Relaxed structures from a DFT study of Be on Ga's site next to S on O's site in Ga2O3 (C2/m)

They can include metastable forms and reference structures, such as a clean host or a free molecule. Learned potentials proposed many of the starting structures, and made any amorphous part.

A periodic cell (BeGa67O101S, charge -1), relaxed in DD-r2SCAN (26.5% exact exchange):
170
Lattice="-3.3153 -4.5262 -11.2031 -1.3831 -12.0698 5.6015 -10.7797 6.0349 -5.6015" pbc="T T T"
Ga -13.41 1.515 -15.15
O -12.946 -4.517 -13.427
O -12.959 -1.503 -13.399
O -12.967 1.497 -13.386
Ga -10.076 -2.989 -12.865
Ga -10.081 0.051 -12.842
O -9.106 -4.508 -12.572
O -9.102 -1.475 -12.566
Ga -13.284 -6.033 -12.273
Ga -13.314 -3.01 -12.267
Ga -13.306 -0.002 -12.239
O -11.422 -6.026 -11.608
O -5.343 -4.528 -11.551
O -11.411 -2.992 -11.582
O -11.417 0.015 -11.56
O -13.49 -7.604 -10.927
O -13.493 -4.461 -10.935
O -13.46 -1.488 -10.852
O -7.39 -6.032 -10.837
O -7.368 -3.003 -10.842
Ga -11.569 -7.619 -10.219
Ga -5.516 -6.031 -10.163
Ga -11.567 -4.447 -10.23
Ga -5.488 -3.008 -10.161
Ga -11.581 -1.474 -10.164
Ga -11.576 1.528 -10.171
Ga -11.587 -10.591 -10.149
O -9.679 -7.558 -9.854
O -9.678 -4.515 -9.858
O -9.678 -1.5 -9.851
O -3.619 -6.03 -9.836
O -9.681 1.509 -9.832
Ga -8.697 -3.011 -9.555
Ga -8.694 0.003 -9.556
Ga -8.699 -9.063 -9.549
Ga -8.727 -6.036 -9.534
O -11.919 -12.089 -9.001
O -11.909 -9.102 -9.01
O -5.859 -7.545 -9.025
O -5.848 -4.517 -9.016
O -11.91 -2.964 -9.022
O -5.832 -1.5 -9.01
O -11.921 0.02 -9.012
O -11.924 3.021 -9.013
S -12.275 -6.031 -8.803
O -8.255 -12.054 -7.785
O -8.279 -9.03 -7.78
O -8.22 -6.037 -7.789
O -8.278 -3.043 -7.789
O -8.257 -0.015 -7.792
Ga -5.393 -10.565 -7.259
Ga -5.428 -7.539 -7.257
Ga -11.459 -3.137 -7.257
Ga -11.464 -0.049 -7.252
Ga -11.474 2.992 -7.254
Ga -11.458 -8.932 -7.246
Ga -5.422 -4.533 -7.248
Ga -5.365 -1.505 -7.247
O -4.404 -12.073 -6.993
O -10.498 -10.497 -6.958
O -4.429 -9.04 -7.001
O -4.429 -6.039 -6.969
O -10.498 -1.571 -6.971
O -10.491 1.48 -6.965
O -10.526 -7.414 -6.867
Be -11.375 -6.034 -6.887
O -10.528 -4.654 -6.873
O -4.433 -3.039 -6.941
O -10.495 4.505 -6.946
Ga -8.588 -13.565 -6.634
Ga -8.604 -10.542 -6.629
Ga -8.645 -7.52 -6.626
Ga -8.647 -4.552 -6.633
Ga -2.53 -3.034 -6.618
Ga -8.603 -1.529 -6.646
Ga -8.591 1.495 -6.64
O -6.712 -13.572 -5.963
O -6.718 -10.557 -5.965
O -12.801 -9.046 -5.959
O -6.735 -7.545 -5.953
O -6.74 -4.53 -5.954
O -6.72 -1.513 -5.974
O -6.713 1.501 -5.963
O -12.731 -6.038 -5.908
O -8.76 -0.004 -5.257
O -8.749 -12.06 -5.241
O -8.755 -9.054 -5.227
O -8.749 -6.037 -5.21
O -2.683 -4.527 -5.238
O -8.762 -3.017 -5.247
O -2.673 -1.51 -5.229
O -8.76 3.008 -5.237
Ga -6.861 -12.063 -4.564
Ga -6.873 -9.05 -4.564
Ga -12.955 -7.525 -4.574
Ga -6.888 -6.035 -4.563
Ga -6.886 -3.021 -4.58
Ga -6.878 -0.004 -4.58
Ga -6.88 3.007 -4.562
O -4.965 -12.067 -4.255
O -11.077 1.514 -4.251
O -4.98 -15.074 -4.239
O -4.977 -9.059 -4.248
O -11.07 -7.551 -4.175
O -4.992 -6.033 -4.238
O -11.072 -4.527 -4.185
O -4.991 -3.013 -4.23
O -11.073 -1.506 -4.25
O -4.99 -0.001 -4.224
Ga -3.959 -13.566 -3.953
Ga -3.959 -10.569 -3.956
Ga -4.007 -7.546 -3.956
Ga -4.011 -4.524 -3.95
Ga -10.089 -3.015 -3.964
Ga -10.091 0.005 -3.975
Ga -10.096 3.024 -3.957
Ga -10.079 -9.055 -3.938
Ga -10.088 -6.038 -3.938
Ga -3.996 -1.506 -3.947
O -7.209 -10.561 -3.407
O -7.22 -7.545 -3.405
O -7.222 -4.522 -3.412
O -7.222 -1.507 -3.432
O -7.225 1.504 -3.418
O -3.654 -13.622 -2.158
O -3.655 -10.52 -2.161
O -9.629 -9.063 -2.174
O -3.566 -7.532 -2.191
O -9.626 -6.046 -2.174
O -3.561 -4.518 -2.188
O -9.621 -3.021 -2.213
O -3.56 -1.502 -2.18
O -3.557 1.517 -2.179
Ga -6.768 -4.517 -1.656
Ga -6.771 -1.494 -1.673
Ga -6.745 -10.563 -1.643
Ga -6.784 -7.534 -1.642
O -5.792 -6.028 -1.362
O -11.886 -4.547 -1.374
O -5.792 -3.006 -1.367
O -5.776 -12.071 -1.336
O -5.808 -9.033 -1.332
Ga -9.994 -4.532 -1.055
Ga -3.833 -12.071 -1.038
Ga -3.905 -9.037 -1.021
Ga -9.984 -7.552 -1.024
Ga -3.893 -6.03 -1.043
Ga -3.9 -3.01 -1.032
Ga -3.899 0.007 -1.028
O -2.021 -9.061 -0.365
O -2.02 -6.042 -0.365
O -8.096 -4.542 -0.367
O -2.026 -3.021 -0.362
O -8.106 -7.55 -0.345
O -4.053 -10.567 0.372
O -4.061 -7.545 0.36
O -10.146 -6.054 0.367
O -4.062 -4.532 0.356
Ga -2.176 -10.587 1.028
Ga -2.184 -7.558 1.026
Ga -2.19 -4.53 1.032
O -6.367 -9.062 1.377
O -6.365 -6.047 1.359
Ga -5.374 -10.57 1.655
Ga -5.384 -7.552 1.655
O -2.555 -12.078 2.212
O -2.531 -9.059 2.182
O -2.536 -6.04 2.18
Ga -2.072 -9.063 3.942
Ga -2.087 -12.092 3.958

A periodic cell (BeGa67O101S, charge +1), relaxed in r2SCAN:
170
Lattice="-3.3555 -4.5596 -11.2827 -1.3864 -12.1589 5.6413 -10.8701 6.0794 -5.6413" pbc="T T T"
Ga -13.5 1.544 -15.236
O -13.053 -4.559 -13.509
O -13.062 -1.523 -13.505
O -13.062 1.536 -13.448
Ga -10.172 -3.013 -12.978
Ga -10.188 0.043 -12.939
O -9.202 -1.491 -12.659
O -9.208 -4.543 -12.64
Ga -13.413 -6.091 -12.397
Ga -13.449 -3.034 -12.371
Ga -13.408 -0.038 -12.333
O -11.533 -3.014 -11.689
O -11.527 -6.069 -11.615
O -5.397 -4.549 -11.623
O -11.529 0.016 -11.631
O -13.577 -7.628 -11.048
O -13.611 -4.54 -10.964
O -7.462 -6.066 -10.919
O -7.478 -3.05 -10.91
O -13.578 -1.523 -10.929
Ga -11.718 -4.455 -10.388
Ga -11.654 -7.741 -10.333
Ga -11.687 -10.701 -10.228
Ga -5.55 -6.066 -10.231
Ga -5.581 -3.028 -10.227
Ga -11.703 -1.505 -10.22
Ga -11.662 1.501 -10.196
O -9.794 -7.612 -9.889
O -3.635 -6.048 -9.892
O -9.865 -4.612 -9.871
O -9.797 -1.539 -9.926
O -9.772 1.513 -9.907
Ga -8.784 -9.136 -9.615
Ga -8.793 -6.096 -9.604
Ga -8.836 -3.076 -9.629
Ga -8.799 -0.024 -9.624
O -12.054 -12.193 -9.067
O -12.021 -9.193 -9.086
O -5.903 -7.585 -9.083
O -5.89 -4.54 -9.072
O -12.038 -3.059 -9.097
O -5.908 -1.506 -9.072
O -12.037 -0.01 -9.057
O -12.045 3.048 -9.1
S -12.477 -6.296 -8.685
O -13.955 -7.054 -8.271
O -8.276 -6.089 -7.852
O -8.365 -3.085 -7.863
O -8.336 -0.034 -7.855
O -8.319 -12.153 -7.837
O -8.347 -9.102 -7.84
Ga -5.46 -10.646 -7.304
Ga -11.53 -9.018 -7.312
Ga -5.466 -7.585 -7.304
Ga -5.428 -4.545 -7.302
Ga -11.565 -3.186 -7.31
Ga -5.415 -1.503 -7.308
Ga -11.562 -0.063 -7.283
Ga -11.576 3.013 -7.314
O -4.38 -3.015 -7.056
O -4.46 -12.174 -7.028
O -10.591 -10.591 -7.009
O -4.475 -9.115 -7.032
O -4.446 -6.074 -7.009
O -10.633 -4.736 -6.967
O -10.6 -1.61 -7.03
O -10.587 1.486 -7.03
O -10.587 4.537 -7.005
O -10.6 -7.492 -6.878
Be -11.439 -6.114 -6.827
Ga -8.684 -13.669 -6.68
Ga -8.683 -10.624 -6.688
Ga -8.7 -7.583 -6.679
Ga -8.714 -4.594 -6.698
Ga -8.686 -1.555 -6.709
Ga -8.666 1.493 -6.7
Ga -2.566 -3.185 -6.497
O -6.784 -13.69 -5.988
O -6.796 -10.633 -6.004
O -12.928 -9.079 -6.04
O -6.791 -7.592 -5.997
O -6.766 -4.541 -6.013
O -6.762 -1.529 -6.025
O -6.755 1.489 -6.018
O -12.825 -6.068 -5.922
O -2.698 -1.512 -5.404
O -8.848 -12.162 -5.281
O -8.832 -9.124 -5.27
O -8.813 -6.062 -5.264
O -8.828 -3.045 -5.306
O -8.83 -0.017 -5.303
O -8.829 3.02 -5.289
O -2.707 -4.599 -5.216
Ga -6.981 -12.136 -4.596
Ga -6.957 -9.104 -4.593
Ga -13.031 -7.577 -4.604
Ga -6.942 -6.076 -4.604
Ga -6.934 -3.041 -4.623
Ga -6.934 -0.012 -4.621
Ga -6.939 3.02 -4.604
O -5.067 -12.101 -4.311
O -5.047 -9.085 -4.275
O -5.039 -6.071 -4.266
O -5.002 -3.026 -4.304
O -11.157 -1.514 -4.267
O -5.01 0 -4.303
O -11.16 1.529 -4.272
O -5.018 -15.157 -4.19
Ga -4.087 -13.616 -4.21
O -11.15 -7.607 -4.201
O -11.148 -4.564 -4.213
Ga -4.059 -10.591 -3.977
Ga -10.155 -9.131 -3.965
Ga -4.041 -7.581 -3.974
Ga -10.147 -6.087 -3.967
Ga -10.158 -3.034 -4.008
Ga -4.013 -1.507 -4.003
Ga -10.165 0.009 -4.003
Ga -10.173 3.055 -3.999
Ga -4.071 -4.56 -3.93
O -7.268 -4.546 -3.451
O -7.275 -1.522 -3.452
O -7.286 1.502 -3.459
O -7.292 -10.629 -3.426
O -7.306 -7.588 -3.431
O -3.617 -10.541 -2.194
O -9.698 -9.141 -2.194
O -3.562 -7.558 -2.207
O -9.688 -6.105 -2.195
O -3.577 -4.538 -2.18
O -9.664 -3.046 -2.245
O -3.581 -1.507 -2.218
O -3.589 1.527 -2.189
Ga -6.783 -10.642 -1.664
Ga -6.836 -7.593 -1.661
Ga -6.804 -4.557 -1.686
Ga -6.83 -1.507 -1.673
O -5.742 -12.171 -1.439
O -5.834 -9.101 -1.357
O -5.83 -6.078 -1.376
O -11.983 -4.571 -1.361
O -5.842 -3.025 -1.362
Ga -10.061 -4.582 -1.103
Ga -3.857 -12.03 -0.984
Ga -3.919 -9.051 -1.033
Ga -10.065 -7.623 -1.039
Ga -3.922 -6.059 -1.03
Ga -3.926 -3.017 -1.032
Ga -3.934 0.006 -1.039
O -2.028 -9.129 -0.354
O -8.156 -4.588 -0.394
O -2.037 -3.026 -0.359
O -8.168 -7.614 -0.35
O -2.033 -6.078 -0.347
O -4.081 -10.627 0.381
O -4.087 -7.592 0.363
O -10.223 -6.082 0.362
O -4.094 -4.549 0.369
Ga -2.19 -7.598 1.042
Ga -2.176 -10.644 1.067
Ga -2.2 -4.554 1.053
O -6.417 -9.123 1.381
O -6.416 -6.096 1.367
Ga -5.425 -10.636 1.678
Ga -5.421 -7.607 1.671
O -2.594 -12.172 2.226
O -2.565 -9.119 2.199
O -2.56 -6.079 2.204
Ga -2.098 -12.182 3.989
Ga -2.111 -9.132 3.964

A periodic cell (BeGa67O101S, charge -1), relaxed in r2SCAN:
170
Lattice="-3.3555 -4.5596 -11.2827 -1.3864 -12.1589 5.6413 -10.8701 6.0794 -5.6413" pbc="T T T"
Ga -13.534 1.526 -15.255
O -13.054 -4.55 -13.521
O -13.067 -1.515 -13.494
O -13.075 1.508 -13.481
Ga -10.17 -3.013 -12.957
Ga -10.175 0.051 -12.935
O -9.192 -4.543 -12.663
O -9.189 -1.487 -12.657
Ga -13.403 -6.077 -12.362
Ga -13.433 -3.033 -12.355
Ga -13.425 -0.002 -12.327
O -11.524 -6.071 -11.689
O -11.514 -3.014 -11.66
O -5.398 -4.562 -11.631
O -11.519 0.015 -11.639
O -13.61 -7.658 -11.007
O -13.612 -4.495 -11.014
O -7.461 -6.076 -10.916
O -7.439 -3.025 -10.922
O -13.579 -1.5 -10.931
Ga -11.672 -7.671 -10.288
Ga -11.67 -4.483 -10.298
Ga -11.689 -10.668 -10.219
Ga -5.571 -6.076 -10.234
Ga -5.543 -3.03 -10.233
Ga -11.683 -1.486 -10.234
Ga -11.678 1.539 -10.242
O -9.765 -7.613 -9.92
O -3.66 -6.075 -9.903
O -9.765 -4.549 -9.924
O -9.765 -1.511 -9.919
O -9.768 1.521 -9.899
Ga -8.778 -9.13 -9.615
Ga -8.804 -6.081 -9.599
Ga -8.776 -3.033 -9.621
Ga -8.773 0.003 -9.621
O -12.032 -12.178 -9.065
O -12.021 -9.167 -9.073
O -5.925 -7.6 -9.089
O -5.915 -4.551 -9.08
O -12.022 -2.987 -9.085
O -5.899 -1.512 -9.075
O -12.033 0.02 -9.077
O -12.036 3.044 -9.079
S -12.383 -6.075 -8.866
O -8.319 -12.144 -7.84
O -8.345 -9.098 -7.835
O -8.285 -6.082 -7.843
O -8.343 -3.065 -7.844
O -8.321 -0.014 -7.847
Ga -5.445 -10.642 -7.313
Ga -11.552 -8.999 -7.298
Ga -5.48 -7.595 -7.31
Ga -5.474 -4.566 -7.302
Ga -11.554 -3.158 -7.31
Ga -5.417 -1.517 -7.302
Ga -11.561 -0.048 -7.306
Ga -11.571 3.015 -7.308
O -4.473 -9.107 -7.053
O -4.448 -12.162 -7.045
O -10.587 -10.576 -7.009
O -4.472 -6.084 -7.02
O -4.476 -3.061 -6.993
O -10.587 -1.582 -7.023
O -10.58 1.491 -7.016
O -10.585 4.54 -6.997
O -10.62 -7.465 -6.921
Be -11.473 -6.079 -6.943
O -10.621 -4.692 -6.927
Ga -8.663 -13.666 -6.683
Ga -8.679 -10.621 -6.678
Ga -8.724 -7.576 -6.674
Ga -8.725 -4.585 -6.682
Ga -2.559 -3.057 -6.666
Ga -8.677 -1.539 -6.695
Ga -8.666 1.507 -6.688
O -6.771 -13.672 -6.003
O -6.777 -10.635 -6.005
O -12.906 -9.112 -5.999
O -6.795 -7.6 -5.993
O -12.832 -6.082 -5.953
O -6.8 -4.563 -5.995
O -6.779 -1.524 -6.014
O -6.772 1.513 -6.002
O -8.824 -12.149 -5.281
O -8.831 -9.12 -5.267
O -8.825 -6.081 -5.25
O -2.711 -4.56 -5.278
O -8.837 -3.039 -5.287
O -2.701 -1.521 -5.269
O -8.835 -0.004 -5.296
O -8.835 3.031 -5.276
Ga -6.921 -12.152 -4.595
Ga -6.933 -9.116 -4.596
Ga -13.06 -7.58 -4.607
Ga -6.948 -6.08 -4.594
Ga -6.945 -3.044 -4.612
Ga -6.937 -0.004 -4.611
Ga -6.938 3.029 -4.593
O -5.024 -15.186 -4.266
O -5.01 -12.156 -4.283
O -5.021 -9.126 -4.275
O -5.037 -6.077 -4.267
O -5.035 -3.035 -4.258
O -11.164 -1.517 -4.278
O -5.033 -0.001 -4.252
O -11.168 1.525 -4.279
O -11.16 -7.606 -4.202
O -11.163 -4.561 -4.212
Ga -3.996 -13.666 -3.98
Ga -3.996 -10.646 -3.983
Ga -10.161 -9.122 -3.963
Ga -4.044 -7.601 -3.982
Ga -10.17 -6.082 -3.962
Ga -4.047 -4.557 -3.976
Ga -10.171 -3.037 -3.99
Ga -4.032 -1.517 -3.973
Ga -10.173 0.004 -4.001
Ga -10.179 3.046 -3.983
O -7.291 -1.519 -3.458
O -7.279 -10.638 -3.432
O -7.29 -7.6 -3.43
O -7.291 -4.555 -3.437
O -7.294 1.515 -3.442
O -3.677 -13.722 -2.173
O -3.678 -10.598 -2.176
O -9.697 -9.129 -2.189
O -3.587 -7.588 -2.206
O -9.694 -6.091 -2.188
O -3.581 -4.552 -2.203
O -9.688 -3.043 -2.227
O -3.581 -1.514 -2.195
O -3.577 1.527 -2.194
Ga -6.8 -10.641 -1.658
Ga -6.839 -7.589 -1.656
Ga -6.823 -4.551 -1.669
Ga -6.826 -1.505 -1.687
O -5.839 -6.072 -1.374
O -11.98 -4.58 -1.384
O -5.838 -3.028 -1.379
O -5.823 -12.159 -1.349
O -5.855 -9.1 -1.345
Ga -3.925 -6.075 -1.052
Ga -10.072 -4.565 -1.062
Ga -3.866 -12.16 -1.044
Ga -3.937 -9.103 -1.03
Ga -10.063 -7.607 -1.031
Ga -3.931 -3.032 -1.041
Ga -3.93 0.006 -1.036
O -2.035 -9.128 -0.366
O -2.035 -6.087 -0.365
O -8.158 -4.575 -0.365
O -2.041 -3.043 -0.362
O -8.168 -7.605 -0.345
O -4.084 -10.646 0.371
O -4.092 -7.601 0.359
O -10.224 -6.097 0.368
O -4.093 -4.566 0.356
Ga -2.191 -10.666 1.034
Ga -2.198 -7.614 1.034
Ga -2.205 -4.564 1.04
O -6.414 -9.129 1.389
O -6.412 -6.092 1.371
Ga -5.413 -10.648 1.669
Ga -5.423 -7.608 1.669
O -2.58 -12.168 2.226
O -2.556 -9.127 2.196
O -2.562 -6.085 2.195
Ga -2.098 -12.181 3.983
Ga -2.083 -9.13 3.967
